Simulation summary

crystal & space group & case & functional & result & expt. \\
\hline
SrZrO3 (strontium zirconium oxide) & No. 74 & - & HSE & calculated direct band gap 5.28 eV & - \\
Bi4O5S & P21 & - & r2SCAN+rVV10 & calculated direct band gap 2.22 eV & - \\
Cu2RuO5 & P1 & - & HSE & calculated direct band gap 1.67 eV; crystal density 6.08 g/cm3 & - \\
BePbF6 & No. 2 & - & HSE & calculated direct band gap 4.61 eV & - \\
MgLiCsCl4 & No. 173 & - & HSE & calculated direct band gap 6.62 eV & - \\
Fe2O3 & P-6m2 & - & HSE & calculated direct band gap 3.90 eV; crystal density 3.25 g/cm3; energy above the lowest-energy combination of other phases 116 meV per atom & Fe2O3 (corundum, R-3c): smallest direct gap 2.58 eV (photoelectrochemical spectral response); Fe2O3 (α, R-3c): density 5.24 g/cm³ (mineral) \\
ReTiBiNaO6 & No. 146 & - & HSE & calculated direct band gap 2.11 eV; crystal density 7.78 g/cm3 & - \\
La2Sr3As4 & No. 62 & without spin polarization & r²SCAN & calculated direct band gap 1.01 eV & - \\
BeSiN2 & P3m1 & - & HSE & calculated direct band gap 7.21 eV & - \\
Na4WO5 & C2/m & - & HSE & calculated direct band gap 4.98 eV; calculated band gap with SOC 4.91 eV & - \\
HfPtTeSe6 & No. 10 & - & r2SCAN+rVV10 & calculated direct band gap 0.36 eV & - \\
BaNaPoBr & No. 129 & - & HSE & calculated direct band gap 2.53 eV; calculated band gap with SOC 1.86 eV & - \\